cubic Y2O3, vacancy on the oxygen sublattice (V_O), charge -1, spin 1/2, about C1 symmetry, nucleus: Y with 5 O at 2.23 to 2.33 Å, 3.55 Å from the atom with the most spin by DFT-HSE06 (remark: hardly checked against measurements for such a metal; the orbital term is left out, and may be large; the isotropic part lacks core polarization) → smallest-magnitude principal component of A(⁸⁹Y) 13.3 MHz, ⁸⁹Y HFC principal value (middle in magnitude) 14.5 MHz, ⁸⁹Y hyperfine A-tensor eigenvalue of largest magnitude 19.1 MHz
monoclinic HfO2 (P21/c), Y on Hf's site, charge +1, spin 1, about C1 symmetry, nucleus: Y with 7 O at 2.17 to 2.36 Å, part of the defect, 2.36 Å from the atom with the most spin by DFT-HSE06 (remark: a lower, rearranged state exists; the isotropic part lacks core polarization) → smallest-magnitude principal component of A(⁸⁹Y) 0.18 MHz, ⁸⁹Y HFC principal value (middle in magnitude) 0.40 MHz, ⁸⁹Y hyperfine A-tensor eigenvalue of largest magnitude -2.24 MHz